AuNi4Sc in F-43m, neutral V_Sc, 24-atom cell, from the pure elements | DFT-PBEsol | E_f 5.29 eV
NiZnAs in P4/nmm, neutral Zn-on-Ni antisite, 24-atom cell, from the pure elements | PET-OMat-S (machine-learned potential) | E_f 0.98 eV
Ag3Mg2Sc2Zn in P-4m2, neutral Ag_Sc, 32-atom cell, from the pure elements | DFT-r2SCAN | E_f 1.27 eV
Ir2La6NiPt in R3, neutral H_i, 30-atom cell, from the pure elements | DFT-r2SCAN | E_f -0.68 eV
Mo6TaV in P4/mmm, neutral vanadium on the molybdenum site (site 1 of 3), 32-atom cell, from the pure elements | DFT-HSE06 (remark: doubtful: it includes the strain energy of another functional's geometry) | E_f -0.14 eV
RbTl3I4 in Cmmm, neutral Tl-on-Rb antisite, 32-atom cell, from the pure elements | DFT-PBEsol | E_f 1.77 eV
Ge3SiC4 in P-6m2, neutral Si-on-Ge antisite (site 2 of 2), 32-atom cell, from the pure elements | rVV10 | E_f -1.22 eV
HfO7Si2V in C2, neutral He_i, 33-atom cell, from the pure elements | r2SCAN+D3(BJ)-ATM | E_f 0.56 eV
Al3AsGa4Sb6 in P1, neutral V_Ga (site 3 of 4), 42-atom cell, from the pure elements | DFT-r2SCAN | E_f 2.58 eV
In2PSb in P3m1, neutral V_Sb (site 2 of 3), 36-atom cell, from the pure elements | vdW-DF3-opt2 (remark: doubtful: it includes the strain energy of another functional's geometry) | E_f 1.06 eV
6H-BaFeO3 in P63/mmc, neutral V_Ba (site 2 of 2), 30-atom cell, from the pure elements | DFT-PBEsol | E_f 8.00 eV
SeSr3Te2 in P-3m1, neutral V_Sr (next to 3 Se and 3 Te), 24-atom cell, from the pure elements | MACE-MPA-0 (machine-learned potential) | E_f 4.33 eV
Ni12Pt2Si7 in P-6, neutral V_Pt (site 1 of 2), 42-atom cell, from the pure elements | DFT-PBEsol | E_f 1.18 eV
Ta5Nb3C2N2 in P3m1, neutral Ta vacancy (site 3 of 5), 48-atom cell, from the pure elements | DFT-HSE06 (remark: doubtful: it includes the strain energy of another functional's geometry) | E_f 3.14 eV
Cu3Ga3Se2Te4 in Cc, neutral V_Ga (next to 3 Se and 1 Te), 24-atom cell, from the pure elements | r2SCAN+rVV10 | E_f 2.16 eV
B2NRh2Sr in I4/mmm, neutral V_B, 30-atom cell, from the pure elements | DFT-PBEsol | E_f 4.29 eV
AlGa6N3P4 in R3m, neutral Al_Ga (site 2 of 6), 42-atom cell, from the pure elements | PET-OMAD-S+D3(BJ) (machine-learned potential) | E_f -0.20 eV
Pb3S2Se2Sn in Pmm2, neutral V_Pb (site 2 of 3), 32-atom cell, from the pure elements | optB88-vdW (remark: doubtful: it includes the strain energy of another functional's geometry) | E_f 2.30 eV
AsCl6K2Tl in R3, neutral Tl_i, 30-atom cell, from the pure elements | vdW-DF2 (remark: doubtful: it includes the strain energy of another functional's geometry) | E_f 0.51 eV
CuIn4Mg in I4/mcm, neutral V_In, 24-atom cell, from the pure elements | DFT-PBEsol | E_f 0.69 eV
AlCuGe in F-43m, neutral Al_i, 24-atom cell, from the pure elements | DFT-r2SCAN | E_f 2.20 eV
V4W3 in I4/mmm, neutral V vacancy (site 2 of 2), 35-atom cell, V-rich | DFT-HSE06 (remark: doubtful: it includes the strain energy of another functional's geometry) | E_f 3.68 eV
Al4Ba2Ga3Zn in P-4m2, neutral Al_Ga (4-fold site), 30-atom cell, from the pure elements | optPBE-vdW (remark: doubtful: it includes the strain energy of another functional's geometry) | E_f 0.19 eV
Y2GeCl2, neutral Y vacancy in a sheet, 45-atom cell, from the pure elements | PET-OMAD-S (machine-learned potential) | E_f 4.33 eV
Au2Ba4O8Sr in I4/mmm, neutral Ba_i, 30-atom cell, from the pure elements | DFT-r2SCAN | E_f 0.45 eV
MoPtPdNi in P4mm, neutral Pt-on-Ni antisite, 32-atom cell, from the pure elements | DFT-PBEsol | E_f -0.34 eV
Ca4Bi6O13 in Amm2, neutral O vacancy (site 1 of 5), 46-atom cell, from the pure elements | DFT-HSE06 (remark: doubtful: it includes the strain energy of another functional's geometry) | E_f 1.99 eV
Cd4Al6O12S in I-43m, neutral Cd vacancy, 46-atom cell, from the pure elements | MACE-MPA-0 (machine-learned potential) | E_f 3.09 eV
Cd2MgTe6Zn3 in Pmm2, neutral V_Zn (site 3 of 3), 24-atom cell, from the pure elements | DFT-PBEsol | E_f 2.48 eV
CHfTeZr in P63mc, neutral V_Te, 32-atom cell, from the pure elements | DFT-PBEsol | E_f 2.92 eV
Pt2Y3Zn9 in C2/m, neutral V_Zn (9-fold site), 28-atom cell, from the pure elements | DFT-r2SCAN | E_f 1.10 eV
Co2HfSc in P4/mmm, neutral Hf_Co, 32-atom cell, from the pure elements | MACE-MPA-0 (machine-learned potential) | E_f 2.45 eV